Ba2H2AtCl in P4mm, #99 / optB88-vdW (remark: doubtful: the cell and its end members may not have kept one structure) / energy of mixing from BaHAt and BaHCl in the P4/nmm structure 30.78 meV/atom